First-principles data

| Compound | Space group | Case | Method | Remark | Result |
|---|---|---|---|---|---|
| gallium nitride (GaN) | P6_3mc, No. 186 | B4 structure, uniaxial strain εzz with z ⊥ (11-20), εxx = εyy = 0 | DFT-r2SCAN | - | initial uniaxial-strain modulus 358 GPa |
| SiH2(NEt2)2 adsorbed on β-Si3N4(0001) with 6.0 NH2 and 6.0 NH per nm² | - | intact molecule, surface coverage 0.67 nm^-2 | ωB97M-V//r2SCAN+rVV10 | not checked against measurements | ΔE_ads (negative means binding) -0.80 eV |